## RuFe2Pd (P4/mmm), +1.5% (100) biaxial strain
WC results
remark: not the ground state
net magnetic moment μ: 1.7 μB per atom

## Co2In (P63/mmc), at 16 gigapascals
WC results
net magnetic moment μ: 0.6 μB per atom

## La4PdNiO8 (C2/m), at 4.5 gigapascals
DFT-PBEsol results
remark: not the ground state
net magnetic moment μ: 0.1 μB per atom

## CoNi6Cu (P4/mmm), +1.6% uniaxial deformation along [001], cell otherwise fixed
DFT-PBE results
net magnetic moment μ: 0.7 μB per atom

## Co2GeSi (Pmn21)
DFT-PBEsol results
net magnetic moment μ: 0.1 μB per atom

## Mn5Co3 (Im-3m)
r2SCAN+rVV10 results
net magnetic moment μ: 2.5 μB per atom

## Cr2OSe (P-4m2), magnetic ordering: ferromagnetic
HSE03 results
net magnetic moment μ: 1.5 μB per atom

## CaCu5-type LaNi5, -0.5% (0001) biaxial strain
DFT-r2SCAN results
net magnetic moment μ: 0.3 μB per atom